First-principles data

chalcopyrite ZnSiAs₂, (110) face by HSE06, with the vacuum from r2SCAN+rVV10 -> IP (HSE06) 5.39 eV, depth of the HSE06 conduction band edge below the vacuum level at the most stable surface 3.64 eV
tetragonal PdSiI₄ in I-4, (101) face by HSE06, with the vacuum from r2SCAN+rVV10 -> IP (HSE06) 5.22 eV, electron affinity χ calculated with HSE06 3.46 eV